DFT results

When Sc3OS (space group #63) is calculated with r2SCAN meta-GGA, the intensity reflection coefficient at 450 nm is 35 %, the intensity reflection coefficient at 550 nm is 47 %, the intensity reflection coefficient at 633 nm is 50 % and the intensity reflection coefficient at 650 nm is 50 %.
We ran r2SCAN meta-GGA on La8RhGa2 (space group C2/m) and found that its intensity reflection coefficient at 450 nm is 60 %, its intensity reflection coefficient at 550 nm is 63 %, its intensity reflection coefficient at 633 nm is 63 % and its intensity reflection coefficient at 650 nm is 63 %.
We ran r2SCAN meta-GGA on Ni2Pt3Ga3 (space group #193) and found that its intensity reflection coefficient at 450 nm is 46 %, its intensity reflection coefficient at 550 nm is 50 %, its intensity reflection coefficient at 633 nm is 57 % and its intensity reflection coefficient at 650 nm is 57 %.
We ran r2SCAN meta-GGA on Zr3IrPtAuZn3 (space group #174) and found that its intensity reflection coefficient at 450 nm is 56 %, its intensity reflection coefficient at 550 nm is 57 %, its intensity reflection coefficient at 633 nm is 55 % and its intensity reflection coefficient at 650 nm is 54 %.
We ran r2SCAN meta-GGA on Hf2NbC3 (space group Pnma) and found that its intensity reflection coefficient at 450 nm is 39 %, its intensity reflection coefficient at 550 nm is 36 %, its intensity reflection coefficient at 633 nm is 31 % and its intensity reflection coefficient at 650 nm is 31 %.
We ran r2SCAN meta-GGA on La2In3Ge3 (space group Pmmm) and found that its intensity reflection coefficient at 450 nm is 65 %, its intensity reflection coefficient at 550 nm is 71 %, its intensity reflection coefficient at 633 nm is 72 % and its intensity reflection coefficient at 650 nm is 73 %.
When Sr2Pd2Zn (space group #71) is calculated with r2SCAN meta-GGA, the intensity reflection coefficient at 450 nm is 42 %, the intensity reflection coefficient at 550 nm is 50 %, the intensity reflection coefficient at 633 nm is 49 % and the intensity reflection coefficient at 650 nm is 51 %.
We ran r2SCAN meta-GGA on YRh2Si2 (space group #129) and found that its intensity reflection coefficient at 450 nm is 45 %, its intensity reflection coefficient at 550 nm is 49 %, its intensity reflection coefficient at 633 nm is 49 % and its intensity reflection coefficient at 650 nm is 49 %.
When Mg3Pt2 (space group #164) is calculated with r2SCAN meta-GGA, the intensity reflection coefficient at 450 nm is 61 %, the intensity reflection coefficient at 550 nm is 58 %, the intensity reflection coefficient at 633 nm is 60 % and the intensity reflection coefficient at 650 nm is 61 %.
When Zr9Pt11 (space group #87) is calculated with r2SCAN meta-GGA, the intensity reflection coefficient at 450 nm is 45 %, the intensity reflection coefficient at 550 nm is 46 %, the intensity reflection coefficient at 633 nm is 51 % and the intensity reflection coefficient at 650 nm is 51 %.
We ran r2SCAN meta-GGA on Y6SiSe2S3 (space group #12) and found that its intensity reflection coefficient at 450 nm is 23 %, its intensity reflection coefficient at 550 nm is 22 %, its intensity reflection coefficient at 633 nm is 17 % and its intensity reflection coefficient at 650 nm is 21 %.
When NbVMoFe (space group F-43m) is calculated with r2SCAN meta-GGA, the intensity reflection coefficient at 450 nm is 58 %, the intensity reflection coefficient at 550 nm is 58 %, the intensity reflection coefficient at 633 nm is 60 % and the intensity reflection coefficient at 650 nm is 61 %.
When ZrRuGa (space group #189) is calculated with r2SCAN meta-GGA, the intensity reflection coefficient at 450 nm is 50 %, the intensity reflection coefficient at 550 nm is 52 %, the intensity reflection coefficient at 633 nm is 54 % and the intensity reflection coefficient at 650 nm is 55 %.
We ran r2SCAN meta-GGA on Sc3MgPt4 (space group #123) and found that its intensity reflection coefficient at 450 nm is 28 %, its intensity reflection coefficient at 550 nm is 56 %, its intensity reflection coefficient at 633 nm is 72 % and its intensity reflection coefficient at 650 nm is 74 %.
We ran r2SCAN meta-GGA on ZnIn2Sn (space group P4/mmm) and found that its intensity reflection coefficient at 450 nm is 89 %, its intensity reflection coefficient at 550 nm is 88 %, its intensity reflection coefficient at 633 nm is 86 % and its intensity reflection coefficient at 650 nm is 86 %.
We ran r2SCAN meta-GGA on Hf2TaBi (space group #123) and found that its intensity reflection coefficient at 450 nm is 49 %, its intensity reflection coefficient at 550 nm is 49 %, its intensity reflection coefficient at 633 nm is 53 % and its intensity reflection coefficient at 650 nm is 54 %.
We ran r2SCAN meta-GGA on Y2IrPdC (space group #123) and found that its intensity reflection coefficient at 450 nm is 38 %, its intensity reflection coefficient at 550 nm is 44 %, its intensity reflection coefficient at 633 nm is 47 % and its intensity reflection coefficient at 650 nm is 48 %.
When CsAuCl3 (space group Pm-3m) is calculated with r2SCAN+rVV10, the intensity reflection coefficient at 450 nm is 5 %, the intensity reflection coefficient at 550 nm is 3 %, the intensity reflection coefficient at 633 nm is 41 % and the intensity reflection coefficient at 650 nm is 52 %.
When Mg4AgGa2 (space group #65) is calculated with r2SCAN meta-GGA, the intensity reflection coefficient at 450 nm is 71 %, the intensity reflection coefficient at 550 nm is 73 %, the intensity reflection coefficient at 633 nm is 68 % and the intensity reflection coefficient at 650 nm is 68 %.
When vanadium(IV) selenide (VSe2) (space group #12) is calculated with r2SCAN+rVV10, the intensity reflection coefficient at 450 nm is 31 %, the intensity reflection coefficient at 550 nm is 42 %, the intensity reflection coefficient at 633 nm is 44 % and the intensity reflection coefficient at 650 nm is 44 %.
We ran r2SCAN meta-GGA on Nb12PtAl3 (space group #47) and found that its intensity reflection coefficient at 450 nm is 58 %, its intensity reflection coefficient at 550 nm is 63 %, its intensity reflection coefficient at 633 nm is 65 % and its intensity reflection coefficient at 650 nm is 65 %.
We ran r2SCAN meta-GGA on Nb6SnSb (space group Pm-3) and found that its intensity reflection coefficient at 450 nm is 54 %, its intensity reflection coefficient at 550 nm is 55 %, its intensity reflection coefficient at 633 nm is 56 % and its intensity reflection coefficient at 650 nm is 57 %.
When ScMgHfAg (space group #99) is calculated with r2SCAN meta-GGA, the intensity reflection coefficient at 450 nm is 62 %, the intensity reflection coefficient at 550 nm is 55 %, the intensity reflection coefficient at 633 nm is 66 % and the intensity reflection coefficient at 650 nm is 66 %.
We ran r2SCAN+rVV10 on Ba3Ga2Sb4 (space group C2/m) and found that its intensity reflection coefficient at 450 nm is 43 %, its intensity reflection coefficient at 550 nm is 40 %, its intensity reflection coefficient at 633 nm is 41 % and its intensity reflection coefficient at 650 nm is 41 %.
We ran r2SCAN meta-GGA on Hf2Zn3In (space group #69) and found that its intensity reflection coefficient at 450 nm is 42 %, its intensity reflection coefficient at 550 nm is 47 %, its intensity reflection coefficient at 633 nm is 51 % and its intensity reflection coefficient at 650 nm is 52 %.
When Sc4IrAu2 (space group #166) is calculated with r2SCAN meta-GGA, the intensity reflection coefficient at 450 nm is 33 %, the intensity reflection coefficient at 550 nm is 44 %, the intensity reflection coefficient at 633 nm is 54 % and the intensity reflection coefficient at 650 nm is 55 %.
When Mn5Ir (space group #65) is calculated with r2SCAN meta-GGA, the intensity reflection coefficient at 450 nm is 54 %, the intensity reflection coefficient at 550 nm is 55 %, the intensity reflection coefficient at 633 nm is 55 % and the intensity reflection coefficient at 650 nm is 55 %.
We ran r2SCAN meta-GGA on NbPd2 (space group #71) and found that its intensity reflection coefficient at 450 nm is 53 %, its intensity reflection coefficient at 550 nm is 51 %, its intensity reflection coefficient at 633 nm is 56 % and its intensity reflection coefficient at 650 nm is 56 %.
We ran r2SCAN meta-GGA on SrLaAgGe (space group #216) and found that its intensity reflection coefficient at 450 nm is 63 %, its intensity reflection coefficient at 550 nm is 57 %, its intensity reflection coefficient at 633 nm is 49 % and its intensity reflection coefficient at 650 nm is 47 %.
We ran r2SCAN meta-GGA on YMg3Ag (space group #11) and found that its intensity reflection coefficient at 450 nm is 65 %, its intensity reflection coefficient at 550 nm is 66 %, its intensity reflection coefficient at 633 nm is 66 % and its intensity reflection coefficient at 650 nm is 66 %.
When Y8Si5As (space group I-4) is calculated with r2SCAN meta-GGA, the intensity reflection coefficient at 450 nm is 38 %, the intensity reflection coefficient at 550 nm is 44 %, the intensity reflection coefficient at 633 nm is 46 % and the intensity reflection coefficient at 650 nm is 47 %.
When Ti4CuSnN2 (space group #187) is calculated with r2SCAN meta-GGA, the intensity reflection coefficient at 450 nm is 53 %, the intensity reflection coefficient at 550 nm is 54 %, the intensity reflection coefficient at 633 nm is 50 % and the intensity reflection coefficient at 650 nm is 50 %.